Computed values

defect complex of Al_Ga and F near the interface of amorphous Al$_{2}$O$_{3}$ on amorphous InGaZnO$_{4}$, 2.2 Å deep in a-InGaZnO$_{4}$, measured from interface 1 by TASK (remark: one site in one model; a metastable level in HSE06; the glass itself may hold the carrier; the same calculation in HSE06 missed its lab check) → +1/0 trap level above the valence band edge of amorphous InGaZnO$_{4}$ 0.10 eV